Simulation summary

Cs2PdC2 (P-3m1) was studied in DFT-LDA, where its average electron effective mass equals 0.42 m_e.
Within r2SCAN+D3(BJ), CsCu3S2 (P-3m1, trigonal) (-1.5% uniaxial strain along [1-100]) (remark: doubtful) is found to have an average electron effective mass of 0.47 m_e.
Within DFT (PBE), LiPb2O6I (Fm-3m) is found to have an average electron effective mass of 0.88 m_e.
ordered In0.75Ga0.25Te (P3m1, trigonal) was studied in revPBE+D3(BJ) (remark: doubtful: the gap is so narrow that the bands may be inverted), where its average electron effective mass equals 0.26 m_e.
Mg2SnSiO6 (R3, rhombohedral) (-3% uniaxial strain along [0001]) was studied in DFT-LDA, where its average electron effective mass equals 0.39 m_e.
Li2AgF3 (P6_3/mcm, hexagonal) was studied in DFT (PBE), where its average electron effective mass equals 0.69 m_e.
TiSiO4 (titanium orthosilicate) (Cmmm, orthorhombic) was studied in DFT-LDA, where its average electron effective mass equals 0.81 m_e.
Within DFT-LDA, ScB2N3 (Amm2, orthorhombic) (on the lattice of AlB2N3) is found to have an average electron effective mass of 0.55 m_e.